Simulation summary

crystal & symmetry & case & observed & method & remark & result \\
\hline
cubic indium nitride & #216 & (110)-oriented surface, thickness t = 10.6 Å & bulk InN (zincblende, F-43m): band gap = 0.61 eV (direct) & DFT-HSE06 & - & theoretical smallest direct gap 1.137 eV \\
monoclinic In$_{2}$Ga$_{2}$AsN$_{3}$ & #6 & - & - & DFT-PBEsol & - & cell volume per atom 16 Å^3/atom \\
monoclinic Ga$_{2}$AlN$_{2}$P & #8 & zinc-for-gallium substitution (ZnGa) (site 2 of 4), 1/8 substitution & - & DFT-PBE & - & substitution energy E$_{sub}$ 0.4 eV \\
tetragonal GdCuAl$_{3}$ & #107 & - & - & DFT-PBEsol & - & cell volume per atom 18 Å^3/atom \\
hexagonal MoSSe & #187 & tellurium-for-sulfur substitution (TeS), 1/8 substitution & - & DFT (LDA) & - & substitution energy E$_{sub}$ 1.3 eV \\
InGaAl2N4 (010) & Cm, #8 & 6.5 Å film & - & PBE0@PBE & - & theoretical energy gap 3.4 eV \\
hexagonal Laves phase ZrOs$_{2}$ & - & tungsten-for-zirconium substitution (WZr), 1/12 substitution & - & DFT-r2SCAN & - & DOS within ~0.4 eV of E$_{F}$ 0.840 states/eV per atom \\
FePd & R-3m & (11-20) surface, 8.0 Å film & - & SevenNet-l3i5 (machine-learned potential) & - & surface energy 1.5 J/m^2 \\
Si2CGe & P3m1 & neutral Ge vacancy (site 1 of 3), 36-atom cell, from the pure elements & - & PET-OMAD-S (machine-learned potential) & doubtful: the cell isn't fully relaxed & E$_{f}$ -0.3 eV \\
orthorhombic MoReS$_{4}$ & #51 & atomically thin sheet, 2 monolayers & - & DFT-r2SCAN & - & DOS within ~0.2 eV of E$_{F}$ 0.455 states/eV per atom \\
hexagonal ordered Ta$_{0.5}$Nb$_{0.5}$N & #174 & neutral tantalum-on-niobium antisite defect (TaNb) (site 3 of 3), calculated in a cell of 36 atoms & - & DFT-PBEsol & - & DOS within ~0.4 eV of E$_{F}$ 0.121 states/eV per atom \\
tetragonal ReMoO$_{6}$ & #123 & - & - & DFT-r2SCAN & - & cell volume per atom 13 Å^3/atom \\
Li3LaCSe & Cm & As substituting for Se, 1 in 4 & - & DFT-PBEsol & - & theoretical widest band gap in the vicinity of the Fermi level 1.456 eV; theoretical HOMO-LUMO gap 0.000 eV \\
half-Heusler ZrPtSn & - & (110)-oriented surface, thickness t = 13.6 Å & - & DFT-r2SCAN & - & surface energy 1.9 J/m^2 \\
orthorhombic CoFe & #65 & (010)-oriented surface, thickness t = 4.0 Å & - & MEAM (force field) & - & surface energy 2.2 J/m^2 \\
NaLiCl2 & P4/mmm & - & - & DFT-PBEsol & doubtful & lowest zone-centre optic mode frequency (negative when imaginary) 74.48 cm-1 \\